Calculated properties

HISS predicts that the hydrogen-carbon pair (H$_{i}$–C$_{O}$) in monoclinic hafnium oxide (O sublattice position coordinated by 4 Hf atoms, mean separation 2.20 Å, total spin magnetization 1 μB (charge state 0), 0 μB (charge state -1), metastable state of the 0 defect) (remark: one charge is never the lowest (negative U); the host also self-traps holes; such values missed their lab check) has a FWHM at 0 K of the luminescence from hole capture by a centre of charge -1 of 0.53 eV.